[HSE06] RuRhInSn (F-43m, no. 216): lowest optical phonon at the zone centre (negative if imaginary) = 157.9 cm⁻¹